| compound | space group | case | theory | remark | result | expt. |
|---|---|---|---|---|---|---|
| hexagonal ScNi$_{4}$B | P6/mmm, No. 191 | partner: Ru(0001) | r2SCAN | - | W$_{adh}$ with Ru(0001) (DFT, r²SCAN) 4.80 J/m² | - |
| monoclinic lithium hafnate | C2/m, No. 12 | - | r2SCAN | the crystal is unstable | oxidative decomposition voltage relative to lithium metal 3.22 V; lower limit of the electrochemical stability window vs. Li 0.52 V | - |
| hexagonal YZnPO | P6$_{3}$mc, No. 186 | - | r2SCAN | - | lattice mismatch strain on Si(111) (best symmetry-preserving match) 0.4 %; area of the smallest cell lattice-matched to silicon (111) to within 2% 13 Å²; in-plane strain for the best simple symmetry-conserving match to the silicon (111) substrate 0.4 %; in-plane strain for the best simple epitaxial match to the silicon (111) substrate 0.4 % | - |
| Ba2CuO6Te | I4/mmm | - | r2SCAN | - | calculated bandgap energy 1.01 eV | - |
| K6MoPO6F5 | No. 156 | - | r2SCAN | - | formation energy -2.65 eV atom⁻¹ | - |
| tetragonal iron tellurate | P4$_{2}$/mnm, No. 136 | - | r2SCAN+U | - | largest site-resolved magnetic moment 4.02 μ_B; saturation magnetization 0.00 T; energy change from FM to the most stable non-FM ordering -85 meV per magnetic atom | ordered moment 4.2 μB (tetragonal, for Fe, neutron diffraction) |
| wurtzite MnO | P63mc | - | r2SCAN+U | - | largest site-resolved magnetic moment 4.01 μ_B; saturation magnetization 0.00 T; energy change from FM to the most stable non-FM ordering -139 meV per magnetic atom | MnO (Fm-3m): ordered moment 5 μB (for Mn, neutron diffraction) |
| rhombohedral NdZnPO | R-3m, No. 166 | - | HSE06 | 4f levels left out | calculated bandgap energy 1.87 eV | - |
| tetragonal Ba$_{2}$AlF$_{7}$ | P4$_{2}$/m, No. 84 | - | r2SCAN | - | calculated bandgap energy 7.54 eV | - |
| NaFeO2 | I-42d | - | r2SCAN | - | formation energy -1.78 eV atom⁻¹ | Na2Fe2O4 (phase not stated): formation enthalpy -1330.5 kJ/mol (298 K) |
| trigonal LiSrFeAs$_{2}$ | P3m1, No. 156 | - | r2SCAN | - | calculated bandgap energy 0.45 eV | - |
| Sr3MoON3F | R3m | - | HSE06 | - | calculated minimum direct band gap 3.27 eV | - |